DFT results

crystal & symmetry & case & theory & remark & result \\
\hline
gaseous AsHCl2 & - & name: dichloroarsine & ωB97M-V//ωB97X-D3(BJ) & - & vertical ionization energy 10.40 eV \\
CHCHCHCHCCHO* + O* -> CCHCHCHCCHO* + OH* on Ir (211) & - & - & harmonic transition-state theory on optB88-vdW//rev-vdW-DF2 & the same calculation in rev-vdW-DF2 missed its lab check on barriers; a much lower path may exist & log10 of the forward rate constant in s⁻¹ at 200 °C, per site at unit coverages -9.9; log10 of the forward rate constant in s⁻¹ at 300 °C, per site at unit coverages -5.8; log10 of the forward rate constant in s⁻¹ at 400 °C, per site at unit coverages -2.8; lg(k$_{rev}$/s⁻¹) at 300 °C, site-normalised, unit coverages -2.2 \\
zinc-blende aluminium arsenide & F$\bar{4}$3m & cobalt-on-aluminum substitution, charge -1, 3 unpaired electrons, no free-carrier scattering, 1e20 defects/cm³ & HSE06 (partly with r2SCAN force constants) + T-matrix and Boltzmann transport & the same calculation in r2SCAN missed its lab check on dopants that give free carriers; the defect's scattering is probably a little low; leaves out scattering by the defect's spin or reorientation & k$_{L}$ (T = 300 K, boundary scattering length 20 nm) 8.09 W/m·K; k$_{L}$ (T = 300 K, boundary scattering length 100 nm) 19.4 W/m·K; k$_{L}$ (T = 300 K, boundary scattering length 1000 nm) 39.3 W/m·K \\
amorphous Al$_{2}$O$_{3}$ with 7.2 F/nm² & - & ligand transfer F* + TiCl4 → Cl* + TiFCl3, which hands Cl to a top Al atom (originally bonded to 2 O and 2 F), 1.11 nm² cell & transition-state theory on r2SCAN+rVV10 & this method missed its lab check on barriers; a higher saddle may lie on the way; a lower path may exist; much of the barrier may be the way back from a partly reacted state; one patch of a glass that a learned potential made; the products lie above the transition state; the surface is metastable, as it has a lower form & log10 of the gas-surface reaction rate per open site in s⁻¹ at 1 Torr and 150 °C, gas phase as the initial state 2.2; log10 of the gas-surface reaction rate per open site in s⁻¹ at 1 Torr and 250 °C, gas phase as the initial state 1.8; log10 of the gas-surface reaction rate per open site in s⁻¹ at 1 Torr and 350 °C, gas phase as the initial state 1.6; log10 of the first-order rate constant in s⁻¹ for reaction of the adsorbed reactant at 150 °C 4.1; log10 of the first-order rate constant in s⁻¹ for reaction of the adsorbed reactant at 250 °C 5.9; log10 of the first-order rate constant in s⁻¹ for reaction of the adsorbed reactant at 350 °C 7.1 \\